First-principles data

## gaseous Ga(NMe2)2(OiPr)
PBE0-D3(BJ) results
Ga-N distance (centre to ligand): 1.803 Å
Ga-O distance (centre to ligand): 1.783 Å
intrinsic atomic orbital charge on the central Ga: 1.03 e
Bader charge on the central Ga: 1.73 e

## hydroxylated (111) surface of bixbyite-type Y2O3 with a bridging OH coverage of 3.1 nm⁻², surface O atom (bonded to 3 Y, and to Si of the adsorbate; level with the adsorbate-free surface's top heavy atom) beside the adsorbed product of the step O-H* + SiMe3(NMe2) → O-SiMe3* + HNMe2, adsorption density 0.52 nm⁻²
r2SCAN+rVV10 results
remark: the product may have lower forms
shortest bond length O-Y: 2.39 Å
longest bond length O-Y: 2.94 Å
bond length O-Si (to the adsorbate): 1.63 Å

## C on P's site in free-standing monolayer phosphorene
rev-vdW-DF2 results
remark: not checked against measurements
formation energy when neutral (from graphite and black P): 1.81 eV
formation energy when neutral (with P from the monolayer itself and the rest from the elements): 1.91 eV

## fluorinated β-Ga2O3(010), with 11.6 F per nm², reaction Ga(CO)* + CO(g) → Ga(CO)2* at a top Ga atom (originally bonded to 3 F and 2 O), 1.37 nm² cell
ωB97M-V//r2SCAN+rVV10 results
remark: not checked against measurements; a state may be metastable; the surface is metastable, as it has a lower form
reaction energy of the ligand's uptake: 0.42 eV

## *AlH3F → *AlH2F + *H on the Al/Ir-terminated IrAl(110) facet
optB88-vdW//rev-vdW-DF2 results
remark: the same calculation in rev-vdW-DF2 missed its lab check; the barrier may be too low, as DFT didn't follow the whole path
activation barrier from the adsorbed reactant: 0.21 eV

## amorphous In-Ga oxide (In:Ga = 1:5), O atom (bonded to 3 Ga at 1.86 to 1.89 Å), defect-free, quenched sample 1
r2SCAN meta-GGA results
remark: such values missed their lab check; a learned potential made the glass
quadrupole coupling C_Q of ¹⁷O: 4.98 MHz
field-gradient asymmetry η: 0.72

## AlCl3 on unpassivated, bare Ag(111), adsorbed without dissociation, 0.87/nm²
r2SCAN+rVV10 results
net Bader charge on the adsorbate: -0.19 e
work function change on adsorption: 0.64 eV

## bare α-Al2O3 (0001) substrate, surface Al atom (bonded to 3 O, and to S of the adsorbate; 0.3 Å above the adsorbate-free surface's top heavy atom) beside intact adsorbed H2S, adsorption density 0.73 nm⁻²
PBEsol ΔSCF on r2SCAN+rVV10 geometries results
remark: its lab check passed, but had no case like this; its calibration, in a metal, may not carry over; at best metastable, as a reacted form is lower
core-level Al 2p3/2 binding energy (from the vacuum level of the adsorbate-free surface, calibrated to one measured line): 78.48 eV

## the reaction Ru(PhEt)* → Ru(cyclo[C(CHCH3)CHCHCHCHCH])* + H* on Ru(10-11), PhEt: ethylbenzene
r2SCAN+rVV10//rev-vdW-DF2 results
remark: this method puts whole depositions too far uphill
reaction energy (each species adsorbed separately): -1.00 eV

## cleavage of the Mo(C6H6)(CO)2–CO bond in gas-phase Mo(C6H6)(CO)3
B2GP-PLYP-D3(BJ)//ωB97X-D3(BJ) results
remark: not checked against measurements
bond dissociation energy at 0 K: 2.34 eV

## initially bare Si0.5Ge0.5(100), with buckled dimers (p(2×2)), after adsorbing 9.8 Br per nm², reaction HBr(g) → Br(surface) + 1/2 H2(g), A = 1.23 nm² per surface cell
RPBE//r2SCAN+rVV10 results
remark: r2SCAN+rVV10 missed its lab check on metals; a rebuilt layer, which a real surface needn't reach; one random arrangement of the alloy
mean reaction energy (from zero up to this coverage): -0.72 eV

## tetragonal indium in I4/mmm, tetragonal, [100](011) slip
PBEsol on r2SCAN geometries results
remark: not checked against measurements
unstable stacking fault energy (relaxed only along the normal): 77.9 mJ/m²

## tetragonal Ti2CN in I41/amd, tetragonal, silicon diffusion via vacancies, alloy with ordered site occupancy, diffusing atom at a Ti lattice site, forming a pair with a missing Ti atom
RPBE on r2SCAN geometries results
remark: not checked against measurements; activation energies built on it missed their lab check
migration barrier (along [100]): 3.68 eV
upper bound on the migration barrier (in all three dimensions): 3.71 eV
top of the highest hop in which the guest moves (above the lowest guest-vacancy pair): 1.46 eV

## Ta2O5 in non-crystalline form, one H2 molecule, lowest-energy site in one cell, centered 2.4 Å from the nearest atom of the pristine glass, shortest contact H–O 2.21 Å
rev-vdW-DF2 on r2SCAN+rVV10 geometries results
remark: not checked against measurements; a learned potential made the glass
solution energy (from the free gas, negative if bound): 0.08 eV

## ZrO2 (Pca2₁), in-plane cell vectors of the polar phase's (111) plane scaled by -2% biaxial strain, own orientation of lowest energy
DFT (PBEsol) results
remark: not checked against measurements
energy relative to the polar Pca21 film: -0.4 meV per formula unit

## amorphous In-Ga-Zn oxide (In:Ga:Zn = 1:3:6), Zn atom (neighbours O at 1.95, 1.96 and 1.97 Å; H at 1.64 Å; nearest metal Zn at 2.77 Å; 1.64 Å from the defect) at interstitial H (charge -1; as H on metal; nearest metals Zn at 1.6 Å, Zn at 1.7 Å, Ga at 2.3 Å, Zn at 2.9 Å and Zn at 3.0 Å)
r2SCAN ΔSCF results
remark: not checked against measurements; a learned potential made the glass; usually not the lowest form at this charge; without the cell's charged background, about 0.2 eV higher per unit of positive charge
core-level Zn 2p binding-energy shift (relative to its element's mean in the defect-free film): -0.22 eV